Computed values

compound; theory; remark; minimum adatom–As distance at the TS of the lowest-barrier hop [Å]; height above the topmost atom of the clean surface at the saddle point of the lowest-barrier hop [Å]; Bader charge at the saddle point of the lowest-barrier hop [e]; magnitude of the adatom's Hirshfeld magnetic moment (spin only) at the easiest hop's transition state [μ_B]
Mo adatom on bare InAs(110); r2SCAN+rVV10; functionals disagree on its spin; 2.48; 0.17; 0.38; 3.67